Relaxed structures from a DFT study of interstitial B at the Si core of the basal 90° Shockley partial in SiC (P63mc)

They can include metastable forms and reference structures, such as a clean host or a free molecule. Learned potentials proposed many of the starting structures, and made any amorphous part.

The defect in the dipole's cell (BC448Si448, charge -2, net moment 1 μB), relaxed in r2SCAN:
897
Lattice="19.5304 -20.1947 -1.4829 17.7455 20.1947 1.5496 0 0 12.3107" pbc="T T T"
C 7.014 -2.982 -0.083
Si 5.336 -2.256 -0.097
C 19.113 -17.97 -0.001
Si 20.905 -17.346 -0.013
C 20.989 -15.451 0.004
C 15.693 -15.426 0.017
Si 17.463 -14.804 0.015
Si 22.779 -14.826 0.005
C 17.503 -12.909 0.025
C 22.818 -12.921 0.026
Si 15.737 -12.281 0.029
Si 21.044 -12.285 0.026
Si 26.391 -12.311 0.046
C 10.429 -10.421 0.027
C 15.738 -10.398 0.039
C 21.054 -10.391 0.039
C 26.401 -10.396 0.05
Si 13.963 -9.784 0.038
Si 19.274 -9.759 0.041
Si 24.621 -9.743 0.045
C 8.648 -7.956 0.003
Si 10.421 -7.363 0.036
Si 6.936 -4.857 -0.032
C 33.751 -2.814 0.033
Si 31.978 -2.147 0.042
C 13.941 -7.903 0.051
C 19.25 -7.863 0.053
C 24.618 -7.831 0.052
C 29.978 -7.831 0.063
Si 15.697 -7.261 0.056
Si 21.024 -7.227 0.053
Si 26.405 -7.174 0.057
C 10.412 -5.512 0.059
C 15.643 -5.376 0.074
C 20.966 -5.339 0.062
C 26.389 -5.265 0.064
C 31.822 -5.321 0.053
Si 12.139 -4.822 0.079
Si 17.392 -4.727 0.072
Si 22.739 -4.687 0.059
Si 28.184 -4.565 0.056
C 12.082 -2.936 0.123
C 17.271 -2.835 0.084
C 22.61 -2.799 0.06
C 28.175 -2.597 0.054
Si 15.478 -2.219 0.104
Si 20.787 -2.183 0.068
Si 26.2 -2.065 0.082
C 15.242 -0.334 0.128
C 20.531 -0.303 0.068
Si 18.746 0.322 0.083
Si 23.986 0.358 0.085
Si 10.32 -2.411 0.152
C 25.729 -0.242 0.178
Si 13.421 0.277 0.183
C 9.895 -0.577 0.449
C 8.309 -0.561 1.102
Si 7.891 -2.394 1.442
C 2.939 -0.319 1.433
Si 4.762 0.292 1.377
C 4.942 2.183 1.44
Si 6.779 2.768 1.443
Si 18.249 -17.335 1.54
C 23.661 -15.471 1.539
C 18.335 -15.441 1.55
Si 20.113 -14.812 1.547
Si 7.768 -7.356 1.536
C 7.781 -5.498 1.521
C 4.442 -2.878 1.455
Si 2.718 -2.215 1.466
Si 36.69 0.332 1.544
C 6.822 4.676 1.496
Si 10.432 10.44 1.548
C 15.802 12.309 1.539
C 21.101 12.282 1.535
Si 17.586 12.931 1.535
Si 22.873 12.883 1.535
Si 12.245 12.976 1.542
C 17.649 14.823 1.52
C 22.911 14.761 1.514
Si 14.104 15.486 1.527
Si 19.438 15.451 1.511
C 19.562 17.348 1.485
Si 17.817 17.995 1.496
Si 14.831 -14.784 1.558
C 14.859 -12.896 1.566
C 20.155 -12.913 1.562
C 25.491 -12.945 1.578
Si 13.091 -12.279 1.566
Si 18.385 -12.283 1.565
Si 23.715 -12.292 1.569
C 13.089 -10.409 1.574
C 18.391 -10.394 1.578
C 23.727 -10.389 1.581
Si 11.313 -9.814 1.569
Si 16.615 -9.766 1.579
Si 21.944 -9.752 1.58
Si 27.294 -9.743 1.592
C 11.302 -7.949 1.576
C 16.588 -7.876 1.593
C 21.927 -7.852 1.591
C 27.3 -7.821 1.595
Si 13.054 -7.302 1.591
Si 18.352 -7.242 1.594
Si 23.707 -7.206 1.592
Si 29.082 -7.162 1.597
C 13.018 -5.427 1.613
C 18.292 -5.355 1.607
C 23.66 -5.315 1.598
C 29.097 -5.233 1.597
Si 9.543 -4.922 1.6
Si 14.752 -4.754 1.618
Si 20.053 -4.711 1.604
Si 30.928 -4.653 1.589
Si 25.443 -4.646 1.6
C 14.648 -2.861 1.643
C 19.924 -2.82 1.61
C 25.328 -2.765 1.606
C 31.007 -2.76 1.581
Si 18.12 -2.2 1.622
Si 34.676 -2.185 1.567
Si 23.467 -2.15 1.602
Si 29.203 -2.026 1.582
C 17.895 -0.316 1.629
C 23.122 -0.284 1.603
C 34.896 -0.292 1.56
C 29.624 -0.186 1.564
Si 21.365 0.335 1.607
Si 31.399 0.376 1.564
C 10.507 2.084 1.644
C 15.926 2.202 1.628
C 21.226 2.232 1.596
C 31.593 2.271 1.566
C 26.411 2.389 1.579
Si 12.3 2.769 1.637
Si 17.692 2.837 1.609
Si 22.973 2.874 1.585
Si 33.358 2.875 1.562
Si 28.155 2.991 1.571
C 12.234 4.672 1.596
C 17.608 4.727 1.588
C 22.911 4.763 1.574
C 28.176 4.858 1.569
Si 8.628 5.289 1.56
Si 14.019 5.332 1.591
Si 19.376 5.364 1.579
Si 24.661 5.424 1.567
Si 29.943 5.436 1.571
C 8.638 7.22 1.554
C 13.991 7.239 1.571
C 19.336 7.259 1.566
C 24.639 7.299 1.565
C 29.954 7.314 1.576
Si 12.205 7.866 1.566
Si 17.558 7.879 1.567
Si 22.868 7.89 1.563
Si 28.179 7.91 1.573
C 12.209 9.776 1.553
C 17.55 9.771 1.553
C 22.856 9.765 1.555
Si 15.777 10.408 1.552
Si 21.09 10.394 1.55
Si 26.398 10.372 1.561
C 9.558 -3.091 1.663
Si 12.866 -2.262 1.67
Si 16.093 0.308 1.656
Si 26.595 0.506 1.657
C 12.571 -0.379 1.751
Si 10.703 0.184 1.886
Si 7.493 0.206 2.751
C 5.623 -0.361 2.886
Si 6.937 -4.857 3.046
C 7.014 -2.982 2.995
Si 5.336 -2.256 2.981
Si 2.079 0.32 2.983
C 7.686 2.104 2.971
C 2.248 2.213 3.002
Si 4.059 2.827 2.989
Si 5.932 5.334 3.037
Si 22.073 15.419 3.046
C 16.906 17.362 3.041
C 19.113 -17.97 3.076
Si 20.905 -17.346 3.064
C 20.989 -15.451 3.082
C 15.698 -15.423 3.094
Si 17.467 -14.802 3.091
Si 22.779 -14.825 3.082
C 17.505 -12.907 3.103
C 22.818 -12.92 3.104
Si 15.739 -12.277 3.105
Si 21.044 -12.285 3.104
Si 26.391 -12.31 3.124
C 10.429 -10.419 3.105
C 15.738 -10.396 3.116
C 21.054 -10.391 3.117
C 26.401 -10.395 3.128
Si 13.963 -9.783 3.116
Si 19.274 -9.759 3.119
Si 24.621 -9.743 3.122
C 8.648 -7.956 3.081
C 13.941 -7.902 3.128
C 19.25 -7.863 3.131
C 24.617 -7.829 3.13
C 29.976 -7.823 3.136
Si 10.421 -7.363 3.114
Si 15.697 -7.26 3.134
Si 21.023 -7.228 3.131
Si 26.403 -7.17 3.133
C 10.412 -5.512 3.137
C 20.964 -5.339 3.141
C 26.385 -5.258 3.137
C 31.818 -5.317 3.128
Si 22.736 -4.689 3.139
Si 28.179 -4.554 3.133
C 22.603 -2.801 3.144
C 33.745 -2.812 3.109
C 28.165 -2.583 3.128
Si 20.782 -2.183 3.149
Si 26.189 -2.054 3.131
Si 31.968 -2.145 3.114
C 32.248 -0.262 3.104
C 25.688 -0.238 3.096
Si 34.037 0.347 3.097
Si 23.965 0.363 3.126
Si 28.725 0.52 3.115
C 18.587 2.217 3.15
C 34.217 2.239 3.097
C 23.841 2.264 3.122
C 29.002 2.386 3.105
Si 9.543 2.693 3.136
Si 20.343 2.851 3.135
Si 30.757 2.925 3.104
Si 25.557 2.964 3.106
C 9.528 4.626 3.116
C 14.931 4.71 3.134
C 20.266 4.74 3.12
C 25.537 4.835 3.107
C 30.813 4.81 3.109
Si 11.32 5.298 3.127
Si 16.707 5.353 3.125
Si 22.026 5.381 3.112
Si 27.298 5.455 3.107
C 11.311 7.22 3.107
C 16.669 7.252 3.108
C 21.992 7.269 3.103
C 27.293 7.323 3.111
Si 9.532 7.868 3.094
Si 14.884 7.873 3.107
Si 20.219 7.882 3.103
Si 25.519 7.906 3.104
C 9.539 9.787 3.085
C 14.883 9.772 3.093
C 20.207 9.767 3.092
C 25.511 9.771 3.1
Si 13.106 10.418 3.09
Si 18.439 10.403 3.09
Si 23.739 10.381 3.092
C 13.131 12.327 3.081
C 18.459 12.299 3.075
C 23.74 12.257 3.078
Si 14.922 12.946 3.077
Si 20.236 12.917 3.071
C 14.983 14.839 3.067
C 20.293 14.806 3.053
Si 16.782 15.465 3.058
C 15.643 -5.376 3.152
Si 12.139 -4.822 3.156
Si 17.392 -4.727 3.15
C 12.082 -2.936 3.2
C 17.272 -2.835 3.164
Si 10.32 -2.411 3.229
Si 15.478 -2.219 3.183
C 15.243 -0.334 3.208
C 20.527 -0.302 3.152
Si 18.743 0.322 3.165
C 13.238 2.17 3.187
Si 15.013 2.818 3.165
Si 13.421 0.277 3.262
C 9.895 -0.577 3.526
C 8.309 -0.561 4.18
C 4.442 -2.878 4.533
Si 7.891 -2.394 4.52
Si 2.718 -2.215 4.543
C 2.938 -0.319 4.511
Si 4.762 0.292 4.455
Si 26.595 0.503 4.513
C 4.942 2.183 4.518
Si 6.779 2.768 4.52
Si 18.251 -17.333 4.619
C 23.661 -15.471 4.617
C 18.336 -15.44 4.628
Si 14.843 -14.771 4.635
Si 20.114 -14.811 4.625
C 14.865 -12.888 4.644
C 20.156 -12.912 4.641
Si 13.094 -12.277 4.644
Si 18.386 -12.282 4.644
Si 23.715 -12.291 4.647
Si 11.314 -9.813 4.647
Si 7.768 -7.356 4.614
C 7.781 -5.498 4.599
Si 34.675 -2.184 4.643
C 34.895 -0.291 4.632
C 29.647 -0.176 4.65
Si 36.69 0.332 4.619
Si 31.421 0.385 4.646
C 31.605 2.278 4.64
C 26.425 2.386 4.631
Si 33.368 2.88 4.637
Si 28.168 3.006 4.638
C 6.822 4.676 4.574
C 28.178 4.867 4.646
Si 8.627 5.289 4.637
Si 24.659 5.433 4.642
Si 29.949 5.443 4.648
C 8.637 7.219 4.632
C 13.991 7.24 4.649
C 19.336 7.259 4.645
C 24.638 7.306 4.642
Si 12.204 7.867 4.644
Si 17.558 7.879 4.645
Si 22.867 7.892 4.641
C 12.207 9.778 4.63
C 17.551 9.771 4.631
C 22.855 9.767 4.632
Si 10.43 10.444 4.624
Si 15.777 10.408 4.63
Si 21.089 10.395 4.628
Si 26.398 10.373 4.64
C 15.803 12.309 4.617
C 21.101 12.282 4.613
Si 17.586 12.931 4.612
Si 22.873 12.883 4.613
Si 12.244 12.98 4.618
C 17.65 14.823 4.598
C 22.911 14.761 4.592
Si 14.102 15.488 4.604
Si 19.438 15.451 4.588
C 19.562 17.348 4.562
Si 17.817 17.995 4.574
C 18.019 19.891 4.56
C 25.491 -12.944 4.655
C 13.09 -10.407 4.652
C 18.391 -10.393 4.656
C 23.727 -10.387 4.659
Si 16.615 -9.766 4.658
Si 21.944 -9.751 4.658
Si 27.293 -9.74 4.67
C 11.302 -7.949 4.654
C 16.588 -7.875 4.671
C 21.928 -7.85 4.668
C 27.299 -7.815 4.672
Si 13.054 -7.302 4.669
Si 18.353 -7.242 4.672
Si 23.708 -7.203 4.67
Si 29.082 -7.159 4.673
C 13.018 -5.427 4.691
C 18.293 -5.355 4.686
C 23.662 -5.311 4.677
C 29.096 -5.229 4.671
Si 9.543 -4.922 4.677
Si 14.752 -4.754 4.696
Si 20.054 -4.71 4.683
Si 25.444 -4.637 4.673
Si 30.927 -4.65 4.665
C 9.558 -3.091 4.74
C 14.648 -2.861 4.721
C 19.926 -2.82 4.692
C 25.335 -2.755 4.673
C 31.005 -2.755 4.657
Si 12.866 -2.262 4.748
Si 18.121 -2.2 4.703
Si 23.473 -2.146 4.679
Si 29.204 -2.021 4.666
C 17.899 -0.316 4.712
C 23.143 -0.277 4.675
Si 16.095 0.308 4.736
Si 21.378 0.336 4.685
C 10.507 2.084 4.722
C 15.927 2.202 4.707
C 21.228 2.233 4.674
Si 12.3 2.769 4.715
Si 17.692 2.837 4.689
Si 22.973 2.877 4.659
C 12.234 4.672 4.674
C 17.608 4.727 4.667
C 22.911 4.766 4.651
Si 14.018 5.332 4.669
Si 19.376 5.364 4.658
C 29.956 7.318 4.653
Si 28.179 7.913 4.65
C 12.571 -0.379 4.829
Si 10.702 0.184 4.964
Si 7.492 0.206 5.829
C 5.623 -0.361 5.964
C 25.745 -0.235 6.049
C 7.686 2.104 6.048
Si 20.906 -17.345 6.142
Si 6.936 -4.857 6.123
C 7.014 -2.982 6.072
Si 5.336 -2.256 6.059
Si 2.078 0.321 6.06
C 2.248 2.213 6.08
Si 4.059 2.827 6.066
Si 5.932 5.335 6.115
Si 20.236 12.916 6.149
C 14.982 14.84 6.142
C 20.293 14.806 6.131
Si 22.073 15.419 6.123
Si 16.782 15.466 6.134
C 16.905 17.362 6.117
C 19.114 -17.969 6.154
C 20.99 -15.45 6.16
C 15.7 -15.421 6.173
Si 17.468 -14.801 6.171
Si 22.779 -14.825 6.16
C 17.505 -12.906 6.181
C 22.818 -12.92 6.181
Si 15.74 -12.277 6.185
Si 21.045 -12.284 6.182
Si 26.391 -12.31 6.201
C 10.43 -10.42 6.183
C 15.739 -10.396 6.195
C 21.055 -10.389 6.195
C 26.401 -10.395 6.205
Si 13.964 -9.783 6.194
Si 19.274 -9.758 6.197
Si 24.622 -9.741 6.2
C 8.649 -7.956 6.159
C 13.941 -7.902 6.206
C 19.252 -7.862 6.209
C 24.619 -7.826 6.207
C 29.977 -7.827 6.21
Si 10.421 -7.363 6.192
Si 15.697 -7.26 6.212
Si 21.025 -7.225 6.209
Si 26.403 -7.163 6.212
C 10.412 -5.512 6.215
C 15.643 -5.376 6.23
C 20.969 -5.336 6.219
C 31.82 -5.317 6.203
C 26.386 -5.245 6.215
Si 12.139 -4.822 6.234
Si 17.392 -4.727 6.228
Si 22.742 -4.682 6.219
Si 28.185 -4.555 6.211
C 17.271 -2.836 6.242
C 22.617 -2.792 6.226
C 33.749 -2.813 6.186
C 28.174 -2.585 6.207
Si 20.792 -2.182 6.23
Si 26.214 -2.05 6.2
Si 31.975 -2.143 6.192
C 20.549 -0.301 6.235
C 32.27 -0.26 6.181
Si 18.755 0.322 6.246
Si 34.051 0.347 6.174
Si 24.01 0.376 6.188
Si 28.903 0.583 6.193
C 18.592 2.217 6.228
C 34.219 2.241 6.176
C 23.852 2.271 6.194
C 29.057 2.442 6.172
Si 9.543 2.693 6.214
Si 15.013 2.818 6.243
Si 20.348 2.851 6.214
Si 25.562 2.981 6.156
Si 30.796 2.96 6.178
C 9.527 4.626 6.194
C 14.931 4.71 6.212
C 20.269 4.74 6.198
C 25.539 4.844 6.174
C 30.831 4.834 6.186
Si 11.319 5.298 6.204
Si 16.707 5.353 6.203
Si 22.029 5.38 6.19
Si 27.302 5.458 6.184
C 11.31 7.221 6.185
C 16.669 7.252 6.186
C 21.993 7.269 6.182
C 27.295 7.325 6.189
Si 9.531 7.869 6.171
Si 14.884 7.874 6.185
Si 20.22 7.882 6.181
Si 25.52 7.903 6.184
C 9.538 9.789 6.162
C 14.883 9.772 6.171
C 20.207 9.767 6.17
C 25.511 9.769 6.179
Si 13.106 10.419 6.167
Si 18.439 10.403 6.168
Si 23.739 10.381 6.17
C 13.13 12.328 6.157
C 18.46 12.298 6.153
C 23.74 12.256 6.156
Si 14.922 12.946 6.154
C 12.082 -2.936 6.278
Si 10.32 -2.411 6.307
Si 15.478 -2.22 6.261
C 15.242 -0.335 6.286
Si 13.421 0.277 6.34
C 13.238 2.17 6.265
C 9.895 -0.577 6.604
Si 26.84 0.605 7.214
C 8.309 -0.561 7.257
Si 4.762 0.292 7.533
C 4.442 -2.878 7.61
Si 7.891 -2.395 7.598
Si 2.718 -2.215 7.62
C 2.938 -0.319 7.588
C 4.942 2.183 7.596
Si 6.779 2.768 7.598
C 19.562 17.348 7.639
C 18.018 19.891 7.636
Si 18.252 -17.334 7.698
C 23.661 -15.471 7.695
C 18.337 -15.44 7.707
Si 14.835 -14.782 7.714
Si 20.114 -14.811 7.703
C 14.861 -12.895 7.721
C 20.156 -12.912 7.718
C 25.491 -12.944 7.733
Si 13.092 -12.278 7.723
Si 18.386 -12.282 7.722
Si 23.715 -12.291 7.724
C 13.09 -10.408 7.731
C 18.391 -10.393 7.734
C 23.728 -10.387 7.736
Si 11.314 -9.814 7.725
Si 16.615 -9.765 7.736
Si 21.946 -9.749 7.736
Si 27.293 -9.741 7.746
C 11.302 -7.949 7.732
C 16.589 -7.875 7.749
C 21.932 -7.846 7.746
C 27.3 -7.817 7.748
Si 7.768 -7.356 7.692
Si 13.054 -7.302 7.747
Si 23.714 -7.197 7.748
Si 29.085 -7.167 7.747
C 7.781 -5.499 7.676
C 29.104 -5.246 7.742
Si 30.931 -4.654 7.742
C 31.015 -2.76 7.733
Si 34.678 -2.184 7.72
C 34.901 -0.291 7.712
C 29.696 -0.178 7.732
Si 36.694 0.332 7.698
Si 31.451 0.386 7.725
C 31.607 2.283 7.723
C 26.449 2.393 7.655
Si 22.983 2.876 7.738
Si 33.371 2.883 7.72
Si 28.188 3.019 7.713
C 6.822 4.677 7.652
C 17.609 4.727 7.744
C 22.917 4.763 7.728
C 28.187 4.872 7.724
Si 8.627 5.289 7.715
Si 14.018 5.332 7.746
Si 19.377 5.364 7.736
Si 24.67 5.413 7.726
Si 29.955 5.448 7.725
C 8.637 7.22 7.709
C 13.991 7.24 7.727
C 19.337 7.258 7.722
C 24.643 7.292 7.724
C 29.958 7.321 7.732
Si 12.204 7.867 7.722
Si 17.558 7.879 7.722
Si 22.871 7.886 7.72
Si 28.18 7.912 7.73
C 12.208 9.777 7.707
C 17.551 9.771 7.709
C 22.857 9.763 7.71
Si 10.431 10.443 7.7
Si 15.777 10.408 7.707
Si 21.091 10.393 7.706
Si 26.398 10.373 7.718
C 15.803 12.309 7.694
C 21.101 12.281 7.691
Si 17.586 12.931 7.69
Si 22.873 12.883 7.69
Si 12.244 12.979 7.694
C 17.649 14.823 7.675
C 22.911 14.761 7.67
Si 14.103 15.488 7.68
Si 19.438 15.451 7.666
Si 17.817 17.995 7.651
Si 18.354 -7.241 7.75
C 13.018 -5.427 7.769
C 18.294 -5.355 7.763
C 23.674 -5.3 7.755
Si 9.543 -4.922 7.755
Si 14.751 -4.754 7.773
Si 20.055 -4.71 7.76
Si 25.459 -4.617 7.76
C 9.558 -3.091 7.818
C 14.647 -2.861 7.799
C 19.928 -2.82 7.768
C 25.363 -2.709 7.763
Si 12.865 -2.262 7.825
Si 18.122 -2.201 7.779
Si 23.498 -2.135 7.764
Si 29.212 -2.03 7.751
C 17.901 -0.316 7.787
C 23.213 -0.265 7.758
Si 16.096 0.308 7.812
Si 21.413 0.339 7.765
C 10.506 2.084 7.799
C 15.928 2.202 7.784
C 21.238 2.232 7.751
Si 12.3 2.769 7.793
Si 17.694 2.837 7.766
C 12.234 4.672 7.751
C 12.57 -0.379 7.906
Si 10.702 0.184 8.041
B 27.097 -0.115 8.944
Si 7.492 0.206 8.906
C 5.623 -0.361 9.041
C 7.013 -2.983 9.15
Si 5.336 -2.256 9.136
Si 2.079 0.32 9.139
C 7.686 2.104 9.126
Si 4.059 2.827 9.144
C 19.114 -17.97 9.233
Si 20.906 -17.346 9.22
C 20.99 -15.451 9.238
Si 17.465 -14.803 9.248
Si 22.779 -14.825 9.238
C 8.649 -7.957 9.237
Si 6.936 -4.857 9.201
C 2.248 2.213 9.158
Si 25.594 2.896 9.248
Si 5.932 5.335 9.193
Si 9.531 7.869 9.249
C 9.539 9.789 9.239
C 14.883 9.772 9.248
C 20.208 9.766 9.247
Si 13.106 10.419 9.245
Si 18.439 10.402 9.245
Si 23.74 10.379 9.248
C 13.13 12.327 9.234
C 18.46 12.298 9.231
C 23.741 12.255 9.233
Si 14.921 12.946 9.231
Si 20.236 12.916 9.227
C 14.982 14.839 9.22
C 20.293 14.805 9.208
Si 22.073 15.419 9.201
Si 16.782 15.465 9.212
C 16.906 17.362 9.195
C 15.696 -15.425 9.251
C 17.503 -12.908 9.259
C 22.818 -12.92 9.259
Si 15.737 -12.28 9.262
Si 21.045 -12.284 9.259
Si 26.391 -12.31 9.278
C 10.429 -10.422 9.26
C 15.738 -10.398 9.272
C 21.055 -10.389 9.272
C 26.401 -10.396 9.282
Si 13.963 -9.784 9.272
Si 19.275 -9.758 9.275
Si 24.622 -9.742 9.277
C 13.942 -7.903 9.284
C 19.252 -7.862 9.286
C 24.619 -7.829 9.285
C 29.977 -7.828 9.291
Si 10.421 -7.363 9.27
Si 15.697 -7.261 9.29
Si 21.026 -7.225 9.287
Si 26.405 -7.168 9.288
C 10.412 -5.512 9.292
C 15.643 -5.377 9.308
C 20.97 -5.336 9.296
C 26.396 -5.255 9.294
C 31.821 -5.32 9.282
Si 12.139 -4.823 9.312
Si 17.392 -4.727 9.305
Si 22.744 -4.682 9.294
Si 28.211 -4.591 9.296
C 17.27 -2.836 9.318
C 22.62 -2.793 9.297
C 33.752 -2.814 9.264
C 28.233 -2.673 9.303
Si 15.478 -2.22 9.337
Si 20.794 -2.182 9.304
Si 26.264 -2.058 9.311
Si 31.979 -2.147 9.27
C 20.554 -0.301 9.302
C 32.278 -0.263 9.266
Si 18.758 0.322 9.316
Si 34.056 0.346 9.256
Si 24.03 0.386 9.318
Si 28.889 0.5 9.284
C 13.238 2.17 9.342
C 18.594 2.216 9.304
C 34.22 2.24 9.256
C 23.851 2.272 9.276
C 29.008 2.379 9.264
Si 9.543 2.693 9.292
Si 15.013 2.818 9.32
Si 20.351 2.849 9.29
Si 30.766 2.932 9.263
C 9.527 4.627 9.271
C 14.931 4.71 9.289
C 20.27 4.738 9.275
C 25.556 4.792 9.256
C 30.817 4.813 9.264
Si 11.319 5.298 9.282
Si 16.707 5.353 9.28
Si 22.031 5.376 9.268
Si 27.303 5.448 9.264
C 11.311 7.221 9.262
C 16.669 7.252 9.264
C 21.993 7.266 9.259
C 27.295 7.318 9.267
Si 14.884 7.873 9.263
Si 20.22 7.88 9.259
Si 25.521 7.901 9.26
C 25.512 9.767 9.256
C 12.082 -2.936 9.356
Si 10.319 -2.411 9.385
C 15.242 -0.335 9.361
Si 13.421 0.277 9.416
C 25.716 -0.231 9.598
C 9.894 -0.577 9.681
C 8.309 -0.561 10.335
Si 4.762 0.292 10.611
C 4.442 -2.878 10.688
Si 7.891 -2.395 10.675
Si 2.718 -2.215 10.698
C 2.938 -0.319 10.666
C 4.942 2.183 10.673
Si 6.779 2.768 10.676
C 6.822 4.677 10.729
C 22.911 14.761 10.748
Si 19.438 15.45 10.743
C 19.562 17.348 10.717
Si 17.817 17.995 10.729
C 18.019 19.891 10.716
Si 18.248 -17.335 10.775
C 23.661 -15.471 10.772
C 18.334 -15.441 10.784
Si 14.831 -14.784 10.792
Si 20.113 -14.812 10.78
C 14.859 -12.897 10.799
C 20.155 -12.913 10.795
C 25.491 -12.944 10.811
Si 13.09 -12.281 10.8
Si 18.385 -12.284 10.799
Si 23.715 -12.292 10.802
C 13.089 -10.41 10.808
C 18.391 -10.394 10.811
C 23.728 -10.388 10.813
Si 11.313 -9.815 10.802
Si 16.614 -9.767 10.813
Si 21.944 -9.751 10.813
Si 27.293 -9.743 10.824
C 11.302 -7.95 10.809
C 16.589 -7.876 10.826
C 21.929 -7.85 10.824
C 27.3 -7.821 10.827
Si 7.768 -7.356 10.769
Si 13.054 -7.303 10.824
Si 18.353 -7.242 10.827
Si 23.71 -7.204 10.825
Si 29.086 -7.172 10.835
C 7.781 -5.499 10.754
C 13.018 -5.427 10.847
C 18.293 -5.355 10.84
C 23.667 -5.312 10.831
C 29.107 -5.257 10.839
Si 9.543 -4.922 10.833
Si 20.055 -4.71 10.836
Si 30.934 -4.661 10.824
Si 25.455 -4.644 10.839
C 19.927 -2.82 10.841
C 25.358 -2.766 10.848
C 31.026 -2.768 10.819
Si 34.678 -2.185 10.8
Si 23.494 -2.143 10.834
Si 29.232 -2.052 10.821
C 23.163 -0.275 10.842
C 34.901 -0.292 10.794
C 29.687 -0.199 10.81
Si 21.391 0.335 10.844
Si 36.693 0.332 10.778
Si 31.439 0.378 10.808
C 21.235 2.231 10.829
C 31.597 2.274 10.801
C 26.431 2.366 10.827
Si 17.693 2.837 10.842
Si 22.983 2.873 10.818
Si 33.363 2.878 10.796
Si 28.166 2.995 10.81
C 12.234 4.672 10.829
C 17.608 4.727 10.821
C 22.916 4.761 10.808
C 28.179 4.857 10.802
Si 8.628 5.289 10.793
Si 14.018 5.332 10.824
Si 19.377 5.364 10.812
Si 24.671 5.406 10.794
Si 29.946 5.438 10.805
C 8.638 7.22 10.787
C 13.991 7.239 10.804
C 19.337 7.258 10.799
C 24.644 7.288 10.795
C 29.955 7.314 10.809
Si 12.204 7.866 10.799
Si 17.558 7.879 10.8
Si 22.872 7.885 10.796
Si 28.179 7.909 10.807
C 12.208 9.777 10.785
C 17.551 9.77 10.786
C 22.858 9.761 10.788
Si 10.431 10.442 10.779
Si 15.777 10.408 10.785
Si 21.091 10.392 10.784
Si 26.398 10.372 10.795
C 15.802 12.309 10.772
C 21.102 12.281 10.768
Si 17.586 12.931 10.767
Si 22.873 12.882 10.768
Si 12.244 12.977 10.772
C 17.649 14.823 10.753
Si 14.104 15.486 10.758
Si 14.751 -4.754 10.851
C 9.558 -3.091 10.896
C 14.647 -2.861 10.876
Si 12.865 -2.262 10.903
Si 18.122 -2.2 10.854
C 17.899 -0.316 10.859
Si 16.095 0.308 10.887
C 10.506 2.084 10.877
C 15.928 2.202 10.861
Si 12.3 2.769 10.87
C 12.57 -0.379 10.984
Si 10.702 0.184 11.119
Si 26.59 0.505 11.052
Si 7.492 0.206 11.984
C 5.623 -0.361 12.119
Si 2.079 0.32 12.217
C 7.686 2.104 12.204
C 2.248 2.213 12.236
Si 4.059 2.826 12.222
C 32.266 -0.265 12.346
Si 34.046 0.345 12.335
Si 28.777 0.52 12.305
C 34.215 2.238 12.333
C 29.009 2.389 12.344
Si 30.76 2.928 12.342
C 9.528 4.626 12.349
C 25.54 4.826 12.341
C 30.815 4.811 12.342
Si 5.932 5.334 12.27
Si 22.029 5.379 12.345
Si 27.3 5.449 12.342
C 11.311 7.22 12.34
C 16.669 7.252 12.341
C 21.993 7.267 12.336
C 27.295 7.318 12.344
Si 9.532 7.869 12.327
Si 14.884 7.873 12.34
Si 20.22 7.881 12.336
Si 25.52 7.899 12.336
C 9.539 9.788 12.318
C 14.883 9.772 12.326
C 20.207 9.766 12.325
C 25.511 9.766 12.333
Si 13.106 10.418 12.323
Si 18.439 10.403 12.323
Si 23.739 10.379 12.325
C 13.13 12.327 12.313
C 18.459 12.298 12.308
C 23.74 12.255 12.311
Si 14.921 12.945 12.31
Si 20.236 12.916 12.304
C 14.982 14.839 12.299
C 20.293 14.805 12.286
Si 22.073 15.419 12.279
Si 16.782 15.465 12.29
C 16.907 17.361 12.274
C 13.238 2.17 12.42
C 18.59 2.217 12.381
C 23.845 2.259 12.361
Si 9.543 2.693 12.369
Si 15.013 2.818 12.397
Si 20.347 2.85 12.366
Si 25.561 2.956 12.355
C 14.931 4.71 12.366
C 20.268 4.739 12.352
Si 11.32 5.298 12.36
Si 16.707 5.353 12.357
C 18.019 19.891 13.795
